First-principles data

## AlH(iPr-amd) adsorbed on Cu(111), iPr-amd: N,N'-diisopropylacetamidinate
rev-vdW-DF2 results
shortest Al–Cu bond length between adsorbate and surface: 2.45 Å
shortest H–Cu bond length between adsorbate and surface: 1.65 Å
Al–C bond length in the adsorbate: 2.35 Å
largest C-C bond length inside the adsorbate: 1.53 Å
longest Al-N bond length in the adsorbate: 1.94 Å
longest C-N bond length in the adsorbate: 1.46 Å